First-principles data

According to HSE06, a N interstitial defect (N$_{\mathrm{i}}$) in alpha-Al$_2$O$_3$ (space group R-3c) (charge +2, spin 1/2, about C1 symmetry, nucleus: Al with 6 O at 1.81 to 2.03 Å, 2.55 Å from the atom with the most spin) (remark: a lower, rearranged state exists; the isotropic part lacks core polarization) has a smallest-magnitude principal value of the ²⁷Al hyperfine tensor of 24.8 MHz, a ²⁷Al principal hyperfine constant A$_{ii}$ (middle in magnitude) of 25.2 MHz and an aluminum-27 A-tensor principal value with the largest magnitude of 33.1 MHz.